Calculated properties

monoclinic Ta₃MoN₄ [P2/m]; r²SCAN; elastic Debye temperature: 585.6 K
Y3TaPd12 [P4/mmm], neutral Pd vacancy (site 3 of 5), 32-atom cell; PBEsol; density of states within about 0.4 eV of the Fermi level: 0.288 states/eV per atom
MgZrRhIn [F-43m], Hf substituting for Zr, 1 in 16; HSE06; substitution energy: 0.3 eV
trigonal BaMgAsH [P3m1], S_As, substitution level 1/9; HSE06 (remark: doubtful: it includes the strain energy of another functional's geometry); substitution energy: 0.2 eV
orthorhombic Ti₅Ta₅Si₆ [Amm2]; SCAN+rVV10; density of states within about 0.4 eV of the Fermi level: 0.668 states/eV per atom
SrCu2O3 [Cmmm], Au substituting for Cu, 1 in 12; r²SCAN; substitution energy: 1.7 eV
LaBSiO5 [P31], neutral Si interstitial, 24-atom cell, from the pure elements; r²SCAN; defect formation energy: 5.5 eV
orthorhombic Mn₂Sn₃Pb [Fmm2]; r²SCAN (remark: doubtful: it includes the strain energy of another functional's geometry); energy of mixing from MnSn2 and MnPb2 in the I4/mcm structure: 33.24 meV/atom
antifluorite lithia(311) slab, 9.7 Å slab; HSE06; calculated smallest direct gap: 4.098 eV
trigonal GaB₂P₃ [P3m1], neutral V_B (site 2 of 4), 48-atom supercell; r²SCAN; mean outward shift of the defect site's first shell of neighbours: 0.068 Å; largest shift of a host atom: 0.111 Å
tetragonal ordered Nb₂W₀.₅Mo₂.₅(110) slab [P4/mmm], 6.8 Å slab; HSE06; calculated band gap: 0.0 eV
monoclinic YNiF₅ [C2/c]; LDA+U (remark: not the ground state; doubtful); mean electron mass: 3.71 electron masses
tetragonal LaScP [I4/mmm], Mg_Sc, substitution level 1/10; r²SCAN; substitution energy: 0.2 eV
trigonal KNaTeBr₆ [P312]; r²SCAN; lattice constant a: 7.367 Å; lattice constant c: 7.005 Å
rhombohedral Ti₃W₄(0001) slab [R3̄m], 6.3 Å slab; PBEsol; work function: 4.4 eV
Sr2In4O7N [Pma2], middle pair; r²SCANh (remark: doubtful: a label or description may not fit the structure that was computed); calculated widest gap near the Fermi level: 1.501 eV; calculated gap between filled and empty levels: 1.501 eV
cubic TaRu₃B [Pm3̄m], neutral V_Ta, 35-atom supercell, referenced to the pure elements; r²SCAN; defect formation energy: 4.6 eV
monoclinic Ag₂Al₂SSe₃ [C2], P_S, substitution level 1/4; PBEsol; net spin moment of the cell: 1 μB; largest spin moment on one atom: 0.163 μB
rhombohedral VSn₂S₆ [R3̄], two-dimensional crystal, 1-layer slab; PET-MAD-S 1.6 (machine-learned potential) (remark: doubtful: it includes the strain energy of another functional's geometry); energy of formation: -0.6 eV per atom
tetragonal Nb₇Ru(100) slab [I4/mmm], 6.9 Å slab; r²SCAN; surface energy: 2.5 J/m²
tetragonal Rh₅AgIn₄(101) slab [P4/mmm], 6.2 Å slab; PBEsol; density of states within about 0.2 eV of the Fermi level: 0.721 states/eV per atom
Fe2Au4Pd3 [C2/m]; r²SCAN; volume: 16 Å³ per atom
orthorhombic PdGa₃(100) slab [Cmcm], 8.5 Å slab; PBEsol; surface energy: 1.0 J/m²
tetragonal Zr₂Pt₃PdSi₄ [P4̄m2], neutral Pdᵢ, 40-atom supercell, referenced to the pure elements; PET-OMat-S (machine-learned potential); defect formation energy: 1.9 eV
BaRu2O6 [Pbam]; HSE06; density of states within about 0.4 eV of the Fermi level: 0.484 states/eV per atom
tetragonal Ti₅CuAl₄ [P4/mmm]; PBEsol; energy of formation: -0.4 eV per atom
orthorhombic CoNiSi [Pnma], Mg_Si, substitution level 1/8; HSE12 (remark: doubtful: the average over energy may be far from the value at the Fermi level itself, and can even change the other way); density of states within about 0.4 eV of the Fermi level: 0.203 states/eV per atom
trigonal MgCd₂S₂Te [P3m1]; PET-MAD-S 1.6 (machine-learned potential); bulk modulus: 50 GPa
ε-nickel nitride; PBEsol; density of states within about 0.4 eV of the Fermi level: 0.701 states/eV per atom
Ti4SiC2S [P-6m2]; OFR2; density of states within about 0.4 eV of the Fermi level: 0.371 states/eV per atom
cubic LiScAuAl [F4̄3m]; SCAN; hole mass (harmonic mean over directions): 0.400 m_e
tetragonal Rh₅Sn₇ [I4mm], neutral V_Rh (10-fold site), 36-atom supercell; HSE06; density of states within about 0.4 eV of the Fermi level: 0.313 states/eV per atom